DFT results

According to r²SCAN+rVV10, a free-standing rutile (P42/mnm) TiO₂(100) slab with 6 cation layers (2×2 cell, with 3 NH3 taken up on each face per 54 Å² cell) (remark: not checked against measurements) has a mean interplanar spacing of cation planes 1 and 2 over both film surfaces, indexed from each surface inwards of 2.260 Å, a mean interplanar spacing of cation planes 2 and 3 over both film surfaces, indexed from each surface inwards of 2.330 Å and a mean interplanar spacing of cation planes 3 and 4 over both film surfaces, indexed from each surface inwards of 2.274 Å.

At the PBEsol on HSE06 geometries level, interstitial N next to interstitial N in 4H-SiC (P63mc) (4H polytype, charge -1, spin 1/2, about C1 symmetry) (remark: this charge is never the stable one) shows a sum of C atomic spin populations of 0.40 electrons, a sum of N atomic spin populations of 0.38 electrons and a sum of Si atomic spin populations of 0.22 electrons.

According to vdW-DF2, Hf(OiPr)4 adsorbed on W(110), with half a layer of O in threefold hollows (2×1) (coverage 0.59 per nm², intact) (remark: not checked against measurements; counts from the monomer, though the vapour can be largely dimers) has an E_ads (negative for stable adsorption) of -1.83 eV.

According to one-shot HSE06 on r²SCAN+rVV10 orbitals and geometries, a t-HfO₂ (100) slab in vacuum (P42/nmc, 8 cation layers) (indexed on a 3.6 × 3.6 × 5.2 Å cell, with 1 HF taken up on each face per 37 Å² cell) (remark: not checked against measurements; it may have no barrier to the lower form; rough, as the bare film leaves this phase; only metastable) has a binding energy per adsorbed HF relative to the pristine film (negative for favorable binding) of -1.800 eV.

According to ωB97M-V//ωB97X-D3(BJ), gaseous Fe(CO)4(SMe2) (name: tetracarbonyl(dimethyl sulfide)iron) (remark: not checked against measurements; the double hybrid and the other functionals disagree) has a first vertical ionization energy of 7.33 eV, a first adiabatic ionization energy of 6.46 eV and an adiabatic EA (anion relaxes to weakly associated fragments) of 1.14 eV.

At the DFT-LDA level, Al₀.₇₅Sc₀.₂₅N (wurtzite), La content 8.33% of cation sites ((0001) film at +3% biaxial strain, one quasi-random Al32Sc12La4N48 cell) (remark: not checked against measurements) shows a vL along c at constant D of 7.85 km/s.

At the rev-vdW-DF2 level, the CH₂C(C)CH* → CH₂CC* + CH* step on ruthenium/silicon-terminated CsCl-type RuSi(110) (remark: this method missed its lab check) shows an Ea from the adsorbed reactant of 0.85 eV.

At the LAK on r²SCAN geometries level, an O atom (bonded to 2 In, 1 Ga and 1 Zn at 1.97 to 2.36 Å) in amorphous InGaZnO₄ cooled from the melt at 270 K/ps (defect-free, quenched sample 7) (remark: such values missed their lab check; a learned potential made the glass) shows a NQCC C_Q for ¹⁷O of -1.57 MHz.

According to HSE06 on r²SCAN geometries, a Zn atom (bonded to 4 O at 1.92 to 2.04 Å) in amorphous mixed oxide of indium, gallium and zinc in the atomic proportions 1:3:6 (defect-free, quenched sample 1) (remark: such values missed their lab check; a learned potential made the glass) has a ⁶⁷Zn quadrupole coupling constant (C_Q) of 22.4 MHz.

At the rev-vdW-DF2 level, CO adsorbed on Si-terminated tetragonal MoSi2(112) precovered with 12.1 O per nm² (1.24 nm² cell) (remark: this method missed its lab check on clean surfaces; the surface itself rearranges; the layer has a lower arrangement that the search missed; may include a further rebuilding of the surface) shows an adsorption energy (negative values indicate binding) of -0.87 eV and an adsorption energy relative to that on the clean surface (positive = destabilized) of -0.11 eV.

At the rev-vdW-DF2 level, Al(Me-amd)I2 adsorbed on Al/Ni-terminated NiAl(110) (Me-amd: N,N'-dimethylacetamidinate) (remark: this method missed its lab check on binding energies; some starts fell apart, so it may be short-lived) shows an adsorption Gibbs free energy ΔG_ads(T, p) at T = 200 °C and p = 10 Pa, harmonic approximation of -0.08 eV, an adsorption Gibbs free energy ΔG_ads(T, p) at T = 300 °C and p = 10 Pa, harmonic approximation of 0.26 eV and an adsorption Gibbs free energy ΔG_ads(T, p) at T = 400 °C and p = 10 Pa, harmonic approximation of 0.60 eV.

According to ωB97M-V/C-PCM//B3LYP-D4, the reaction NH₂OH + Si(OH)₂(OSiH₃)₂ → Si(OH)₂(ONH₂)(OSiH₃) + SiH₃(OH) in aqueous solution (undissociated molecules at 1 mol/L in pure water, no explicit solvent) (remark: checked against only a few measurements) has a Gibbs free energy change for the reaction at 25 °C of 23.0 kJ/mol.

According to r²SCAN+rVV10, a Ti atom (in Cl3Ti; bonded to 3 Cl, and to 2 O and Ru of the surface) of the adsorbed product of the step TiCl4 → TiCl3* + Cl* on O(2×2)/Ru(0001) surface with hcp-site O at 1/4 ML coverage (coverage 0.99 per nm²) (remark: the product may have lower forms) has a shortest Ti-Cl bond distance of 2.21 Å, a longest Ti–Cl bond of 2.48 Å, a length of the shortest bond from titanium to surface oxygen of 1.83 Å, a longest adsorbate–surface Ti–O bond of 1.88 Å, a Ti–Ru bond length to the surface of 2.66 Å and a height relative to the topmost heavy atom of the surface before adsorption of 1.4 Å.

At the harmonic transition-state theory on optB88-vdW//rev-vdW-DF2 level, the reaction CH3CH(CH3)NCHCNC(CH2)CH3* → CH3CH(CH3)NCHC* + CH3C(CH2)N* on Si-terminated NiSi2(111) (remark: the same calculation in rev-vdW-DF2 missed its lab check on barriers) shows a log10(kf/s⁻¹) at 200 °C of 3.0, a log10(kf/s⁻¹) at 300 °C of 4.7, a log10(kf/s⁻¹) at 400 °C of 6.0 and a log10 of the backward rate constant in site⁻¹ s⁻¹ at 300 °C and unit coverages of 3.6.

At the r²SCAN on HSE06 geometries level, substitutional Cu in diamond cubic silicon (No. 227) (charge 0, spin 1/2, about Cs symmetry, nucleus: Cu with 4 Si at 2.28 to 2.37 Å, part of the defect, 2.37 Å from the atom with the most spin) (remark: not checked against measurements; not the lowest state that a search found; not HSE06's ground state; may be spin-contaminated; sensitive to the k-mesh; rough, as it's sensitive to the k-mesh) shows a ⁶³Cu quadrupole coupling constant CQ of 44.8 MHz.

According to r²SCAN+rVV10, a surface O atom (bonded to H and 2 Zn; accepting an H bond from O, donating an H bond to O; 0.3 Å above the adsorbate-free surface's top heavy atom) beside reacted acetic acid (split into C2H3O2 (on Zn) and H (on O)) on hydroxylated wurtzite ZnO(0001) (5.6 bridging OH/nm²) (coverage 0.92 per nm²) (remark: the slab has an unscreened polarization field; other products may be lower) has a d(O–H) of 0.96 Å, a shortest O-Zn bond distance of 2.07 Å, a longest O–Zn bond of 2.09 Å, a H···acceptor distance of the hydrogen bond donated to O of 2.19 Å and a hydrogen-bond distance to the H of the donor O–H group of 1.79 Å.